Computed values

[PBE] AgBP2S6, nanosheet: lowest optical phonon frequency at Γ (imaginary shown as negative) = 39.21 cm^-1